First-principles data

Calculations on CoTaHf₃Zr in Imm2, orthorhombic with PBEsol yield a magnetization M of 0.0 μB per atom.
With PBEsol, we obtain for the (11-20) surface of Co3CuAl2 in P3m1 (5.2 Å film) a magnetization M of 0.6 μB per atom.
Calculations on Al₂PtRh₂IrMn₂ in P4̄m2, tetragonal with LDA yield a magnetization M of 1.1 μB per atom.
With PBEsol+SOC, we obtain for RuMnP₄ in P2/m, monoclinic a magnetization M of 0.2 μB per atom.